First-principles data

Crystal & Space group & Case & Theory & Remark & Result \\
\hline
monoclinic HfO2 & - & N–H complex (N_i–H_i), charge 0, C1 symmetry, local vibrational mode: the 2nd highest of 4, a bend or wag of H across its bond to N & HSE06 at r2SCAN's lattice & - & mode frequency (harmonic) 1483 cm^-1 \\
Si(110) covered with hydrogen except at the reacting site & - & band of the Si-H stretch of SiH2 bonded to Cl and Si (2 modes per cell) at the reacting site before the step SiH2Cl* → SiH* + HCl(g) (at two bonded surface atoms (Si-SiH2Cl and Si-H)), 1.3 nm² surface cell & r2SCAN+rVV10 & - & intensity-weighted average harmonic wavenumber 2228 cm^-1; anharmonic frequency (Morse estimate) 2150 cm^-1; harmonic frequency ω of the deuterated analog (D for H) 1603 cm^-1 \\
hydroxylated α-Al2O3(0001) with a bridging OH density of 15.3 nm⁻² & - & band of the bend of OH bonded to Hf (mixed with the bend of OH bonded to two Al; one mode per cell) at the reacting site after the step O-HfCl3* + H2O → O-HfCl2(OH)* + HCl (earlier: HfCl4 binds at O-H and loses Cl as HCl), 1.4 nm² surface cell & r2SCAN+rVV10 & such values missed their lab check in r2SCAN+rVV10; the product may have lower forms; less sure, as it couples to atoms that were held & harmonic normal-mode frequency 495 cm^-1 \\
(0001) surface of β-Si3N4 bearing 6.0 NH2 and 6.0 NH per square nanometer & - & band of the Si-Cl stretch of Cl bonded to Si (mixed with the torsion of NH2 bonded to Si; skeletal bend at Si bonded to two C, Cl and N; one mode per cell) at the reacting site after the step N-H* + SiMe3Cl → N-SiMe2Cl* + CH4, 1.5 nm² surface cell & rev-vdW-DF2 & such values missed their lab check in r2SCAN+rVV10; the product may have lower forms; less sure, as it couples to atoms that were held & harmonic normal-mode frequency 451 cm^-1 \\
bare α-quartz SiO2(0001), closed by siloxane bridges & - & band of the antisymmetric C-H stretch of CH3 bonded to N (the highest in wavenumber of 4 such; one mode per cell) at the reacting site after the step Hf(NEtMe)4 → Hf(NEtMe)3* + NEtMe*, 1.4 nm² surface cell & r2SCAN+rVV10 & such values missed their lab check in r2SCAN+rVV10; the product may have lower forms & harmonic normal-mode frequency 3283 cm^-1; anharmonic frequency (Morse estimate) 3155 cm^-1; harmonic frequency ω of the deuterated analog (D for H) 2428 cm^-1 \\
gaseous Sn(SH)⁺ & - & singlet, cation of: (sulfanyl)tin & ωB97X-D3(BJ) & - & harmonic frequency ω_1 (of 3 modes, lowest first) 416 cm^-1; harmonic frequency ω_2 (of 3 modes, lowest first) 570 cm^-1; harmonic frequency ω_3 (of 3 modes, lowest first) 2682 cm^-1 \\
4H-SiC & P63mc & P–C complex (P_Si–C_Si), 4H polytype, charge +1, C1 symmetry, local vibrational mode: the highest of 7, mostly of atoms other than the defect's C and P, in a phonon gap & RPBE at r2SCAN's lattice & its lab check passed, but had no case like this & mode frequency (harmonic) 719 cm^-1 \\
gaseous BFCl & - & name: chlorofluoroboron & ωB97X-D3(BJ) & - & harmonic frequency ω_1 (of 3 modes, lowest first) 384 cm^-1; harmonic frequency ω_2 (of 3 modes, lowest first) 811 cm^-1; harmonic frequency ω_3 (of 3 modes, lowest first) 1337 cm^-1 \\
TiN(111), with a full layer of NH in the places of the next N & - & band of the skeletal bend at NH bonded to three Ti (mixed with the antisymmetric Ti-N stretch of NH bonded to three Ti; Ti-N stretch of NH bonded to three Ti; 21 modes per cell), 0.9 nm² surface cell & rev-vdW-DF2 & such values missed their lab check in r2SCAN+rVV10; an idealized termination; less sure, as it couples to atoms that were held & intensity-weighted average harmonic wavenumber 454 cm^-1 \\
Ge(100)-(2×1)-H phase with all dimers doubly occupied as H–Ge–Ge–H & - & band of the antisymmetric C-H stretch of CH2 bonded to C and N (2 modes per cell) at the reacting site after the step Ge-H* + Hf(NEtMe)4 → Ge-Hf(NEtMe)3* + HNEtMe, 1.3 nm² surface cell & PBEsol & the product may have lower forms & intensity-weighted average harmonic wavenumber 2876 cm^-1 \\
InGaZnO4 & P2/m & interstitial H next to interstitial O, Ga and Zn ordered in rows, charge -1, C1 but nearly Cs symmetry, local vibrational mode: the 3rd highest of 4 found about its light atoms & RPBE at r2SCAN's lattice & its lab check passed, but had no case like this; the defect has a further local mode, which wasn't calculated & mode frequency (harmonic) 795 cm^-1 \\
wurtzite AlN & - & interstitial C (C_i), charge +4, C3v symmetry, local vibrational mode: the 2nd highest of 2, mostly of atoms other than the defect's C & r2SCAN & - & mode frequency (harmonic) 966 cm^-1 \\